Computed values

* amorphous Al2O3 with 7.2 OH per nm², surface Al atom (bonded to 4 O; 3.0 Å below the adsorbate-free surface's top heavy atom) beside reacted Hf(NEtMe)4 (turned into C12H33HfN4 (with H from the slab, on O)), coverage 0.45 per nm²: PBEsol ΔSCF on r²SCAN+rVV10 geometries (remark: its lab check passed, but had no case like this; one small patch, and a learned potential made the glass; the surface is metastable, as it has a lower form; other products may be lower) ΔBE(Al 2p3/2) vs. the substrate peak 0.15 eV
* pristine RuAl(110), surface Al atom (bonded to 6 Ru and 3 Al, and to O of the adsorbate; 0.1 Å above the adsorbate-free surface's top heavy atom) beside intact adsorbed HCHO, surface coverage 1.00 nm⁻²: RPBE ΔSCF on r²SCAN+rVV10 geometries (remark: its lab check passed, but had no case like this) ΔBE(Al 2p3/2) vs. the substrate peak 0.62 eV
* (101) surface of α-cristobalite SiO2 with Si-CH3 groups at a coverage of 4.9 nm⁻², Al atom (bonded to 2 C and Cl, and to O of the surface) of intact adsorbed AlMe2Cl, surface coverage 0.61 nm⁻²: HSE06 ΔSCF on r²SCAN+rVV10 geometries (remark: not checked against measurements) Al 2p3/2 binding energy shift relative to Al bonded to 2 C and Cl in gas-phase AlMe2Cl -2.05 eV
* pristine NiAl(110), surface Al atom (bonded to 6 Ni and 4 Al, and to Ga of the adsorbate; 0.1 Å above the adsorbate-free surface's top heavy atom) beside intact adsorbed GaEt3, surface coverage 1.08 nm⁻²: RPBE ΔSCF on r²SCAN+rVV10 geometries (remark: its lab check passed, but had no case like this; at best metastable, as a reacted form is lower) ΔBE(Al 2p3/2) vs. the substrate peak 0.33 eV
* pristine AlN(10-10), surface Al atom (bonded to 3 N, and to F of the adsorbate; 0.1 Å above the adsorbate-free surface's top heavy atom; one of 2 alike) beside reacted NF3 (split into N (on N) and 3 × F (on Al)), surface coverage 1.08 nm⁻²: PBEsol ΔSCF on r²SCAN+rVV10 geometries (remark: its lab check passed, but had no case like this; other products may be lower) ΔBE(Al 2p3/2) vs. the substrate peak 0.60 eV